CaHgF4 in P4/mmm, #123
functional: PET-MAD-S 1.6 (machine-learned potential)
mixing energy relative to CaF2 and HgF2 in the Fm-3m structure: -5.321 meV atom⁻¹